First-principles data

beta-Mg2P2O7 [C2/m]; mTASK; onset of strong absorption (10 per μm) 10.92 eV; reflectance at 589 nm 3.996 %; refractive index at 589 nm 1.500; extinction coefficient at 589 nm 0.000; refractive index at 193 nm 1.572; extinction coefficient at 193 nm 0.000 [experiment: Mg2P2O7 (monoclinic, P21/c): refractive index 1.604 (at 589 nm, anisotropic crystal)]
hexagonal Zr3RhFe2Al3 [#189]; optB86b-vdW; density of states within about 0.2 eV of the Fermi level 0.785 states/eV per atom
In2N [P63mc]; OFR2 (remark: doubtful: it includes the strain energy of another functional's geometry); formation energy 0.14 eV/atom
rhombohedral BaNiTe2O8 [#148]; MS0; calculated band gap 1.31 eV
rhombohedral Ir3AlB [#166]; r2SCAN meta-GGA; density of states within about 0.2 eV of the Fermi level 0.571 states/eV per atom
C2H4S2 [Pna21]; HISS; calculated smallest direct gap 3.787 eV
tetragonal KNa2AgO2 [#139]; MACE-MPA-0 (machine-learned potential); lowest optical phonon at the zone centre (negative if imaginary) 79.17 cm⁻¹
cubic PdAl2 [#225], -0.5% (110) biaxial strain; optB88-vdW; density of states within about 0.2 eV of the Fermi level 0.387 states/eV per atom; mean Fermi velocity 10.51 10⁵ m/s